| Compound | Symmetry | experiment | Functional | Remark | Result |
|---|---|---|---|---|---|
| SrCd2Br6 | C2/m | - | r2SCAN+rVV10 | - | nearest-neighbour bond length d(Cd–Br) 2.54 angstrom; nearest-neighbour bond length d(Sr–Br) 3.03 angstrom |
| tetragonal LaSnSb₂ | P4/mmm, #123 | - | r2SCAN+rVV10 | - | mean net atomic charge of La from Bader analysis 1.47 e; mean net atomic charge of Sn from Bader analysis -0.08 e; mean net atomic charge of Sb from Bader analysis -0.69 e |
| rhombohedral Sc₃Co₈Ge | R3m, #160 | - | r2SCAN+SOC | - | magnetocrystalline anisotropy K 0.19 MJ/m³; E_MCA 0.024 meV per magnetic atom; μ₀H_a 0.60 T; magnetic hardness parameter κ 0.61; upper bound on (BH)_max 126 kJ/m³; spin-only magnetisation 0.80 T |
| KI | Fm-3m | - | r2SCAN+rVV10 | - | m_e* (DOS) 0.33 m₀; CB effective density of states at 300 K 4.8e+18 per cm³; energy separation between the two lowest conduction bands 2.23 eV; m_h* 2.3 m₀; m*_DOS,h 4.2 m₀; 300 K effective density of valence-band states N_V 2.1e+20 per cm³ |
| rhombohedral ZnO | R3m, #160 | ZnO (P63mc): electron mass = 0.28 m_e (single crystal, in the basal plane, bare mass, magnetic field parallel to c, cyclotron resonance); ZnO (wurtzite, P63mc): electron mass = 0.28 m_e (along c, 300 K) | r2SCAN meta-GGA | - | electron effective mass in the ab plane 0.20 m₀; electron effective mass along c 0.20 m₀ |
| orthorhombic CuAu₄Sn | Pmmm, #47 | - | r2SCAN meta-GGA | - | EFG tensor eigenvalue V_zz for Cu 1.04 ×10²¹ V/m²; η of the EFG at Cu 0.26; size of the Cu NMR quadrupolar coupling C_Q 5.51 MHz; highest NQR transition frequency for Cu 2.78 MHz; EFG tensor eigenvalue V_zz for Sn -3.35 ×10²¹ V/m²; η of the EFG at Sn 0.13 |
| tetragonal Sc₃Au₅ | P4/mmm, #123 | - | r2SCAN meta-GGA | - | imaginary part of the interband dielectric function at 0.5 eV 38; imaginary part of the interband dielectric function at 0.75 eV 29; imaginary part of the interband dielectric function at 1 eV 12; imaginary part of the interband dielectric function at 1.25 eV 11; imaginary part of the interband dielectric function at 1.5 eV 13; imaginary part of the interband dielectric function at 2 eV 15 |
| rhombohedral Na₂Ni₃Cl₈ | R3̄m, #166 | - | r2SCAN+U | - | electron effective mass in the ab plane 3.8 m₀ |
| orthorhombic Zn₅Ga | Amm2, #38 | - | r2SCAN meta-GGA | metallic, and in good metals electrons carry most of the heat | K/G 3.62; longitudinal sound velocity 3.63 km/s; transverse wave speed c_T 1.63 km/s; average speed of sound 1.84 km/s; Debye temperature T_D 221 K; κ_L,min 0.62 W/(m·K) |
| monoclinic Pd₅Sb | C2/m, #12 | - | r2SCAN meta-GGA | - | mean Bader basin volume V_Bader of Pd 15.5 Å³; mean Bader basin volume V_Bader of Sb 16.7 Å³ |
| tetragonal ScTiGa | P4/nmm, #129 | - | r2SCAN meta-GGA | - | ρλ along the worst axis 50.4 ×10⁻¹⁶ Ω m²; spin polarisation of the current 19 % |
| orthorhombic Zr₆NbZn | Fmmm, #69 | - | r2SCAN meta-GGA | - | compression modulus 100 GPa |